According to r2SCAN+rVV10, the band of the C-C stretch of CH3 bonded to C (mixed with the rock of CH3 bonded to C; antisymmetric N-C stretch of CH2 bonded to C and N; the 3rd highest in wavenumber of 3 such; one mode per cell) at the reacting site after the step O-H* + SiMe3(NEt2) → O-SiMe2(NEt2)* + CH4 on (101) surface of α-cristobalite SiO2 with 4.9 Q³ silanols/nm² (in-plane cell area of 1.6 nm²) (remark: the product may have lower forms) has a ⟨d⟩ of the stretching bonds of 1.522 Å, a Cartesian force constant of the bonded pair projected onto the bond axis of 18.2 eV/Å² and a share of the assigned vibration in the band of 31 %.